First-principles data

(111) SrF2, reaction Sr* + 2 F* + 2 H(Me2amd)(g) → Sr vacancy + Sr(Me2amd)2(g) + 2 HF(g) (Me2amd = N,N'-dimethylacetamidinate) at a top Sr atom (originally bonded to 7 F), 1.29 nm² cell
functional: rev-vdW-DF2//r2SCAN+rVV10
remark: r2SCAN+rVV10 missed its lab check on which materials etch
overall reaction energy per removed atom: 7.12 eV

amorphous In-Ga-O with In:Ga = 1:2, H atom (neighbours Ga at 1.72 Å (which has 4 O), Ga at 1.82 Å (4 O); nearest O at 2.31 and 2.41 Å) at an O vacancy holding one H (charge +1; as H on metal; the missing O was bonded to 4 Ga; nearest metals Ga at 1.8 Å, Ga at 2.0 Å, Ga at 2.2 Å, Ga at 2.2 Å and Ga at 3.3 Å)
functional: DFT-r2SCAN
remark: such values missed their lab check, which had only other elements; a learned potential made the glass
²H quadrupole coupling C_Q (eQV_zz/h): -0.040 MHz
η (EFG): 0.61

monoclinic HfO2 (space group P21/c), C on O's site, on the O site with 3 Hf neighbours at a mean 2.08 Å, net spin 0 μB at charge +4 and 1 μB at charge +3, in a metastable form at charge +4
functional: HSE06 + one-dimensional multiphonon theory
remark: it has rearranged away from the named sites; other routes probably dominate; such values missed their lab check badly, and real capture can be far faster
electron trapping cross-section at room temperature, direct multiphonon mechanism, trap charge +4 before capture: 5.9e-21 cm²
electron trapping cross-section at 150 K, direct multiphonon mechanism, trap charge +4 before capture: 5.5e-22 cm²
electron trapping cross-section at 450 K, direct multiphonon mechanism, trap charge +4 before capture: 7.9e-20 cm²
direct multiphonon rate coefficient for electron capture at room temperature into the defect with initial charge q = +4: 5.6e-14 cm³/s
thermal activation energy of σn near 300 K, electron capture at q = +4: 0.14 eV

single iridium adatom on rhodium (111) subjected to 3% in-plane biaxial compression
functional: r2SCAN+rVV10
remark: not checked against measurements; the program warned about an electronic state; functionals disagree on its spin; the slab's magnetism may be an artefact
lowest-barrier direction's hop activation energy: 0.181 eV

gaseous GaMe2(SH)
functional: PBE0-D3(BJ)
interatomic distance between the central gallium atom and the carbon atom of the ligand: 1.952 Å
interatomic distance between the central gallium atom and the sulfur atom of the ligand: 2.211 Å
intrinsic atomic orbital charge on the central Ga: 0.81 e
QTAIM charge on the central Ga: 1.30 e

bare Cu(111), ordered monolayer of the phosphonic acid C12H11O3P (R-PO(OH)2 → RPO3H* + ½ H2, R = biphenyl-4-yl), 4.55 molecules per nm², 2 per cell
functional: rev-vdW-DF2
remark: this kind of calculation missed its lab check; such changes were mostly too negative
coating-induced work function change: -2.06 eV

SnO2 (P42/mnm) heavily doped with Nb to 1.1×10²¹ cm⁻³ (4.17% substitution of Sn), periodic array of neutral dopants, at the undoped r2SCAN lattice, no spin-orbit coupling
functional: LAK on r2SCAN geometries
remark: not checked against measurements; one dopant per cell can't show mixed charge states; dopant states pin the Fermi level, so the carrier count is an estimate
ratio of free-electron concentration to dopant concentration: 0.10

TiSi2(001) (Strukturbericht C54, clean surface), Hf atom (bonded to 4 N, and to 2 Si of the surface) of intact adsorbed Hf(NMe2)4, coverage 0.64 per nm²
functional: PBEsol ΔSCF on r2SCAN+rVV10 geometries
remark: its lab check passed, but had no case like this; the thin slab distorts; the surface is metastable, as it has a lower form; its calibration, in a metal, may not carry over; less sure for a transition metal in a compound
Hf 4f7/2 binding energy (referenced to the Fermi level, calibrated to one measured line): 15.18 eV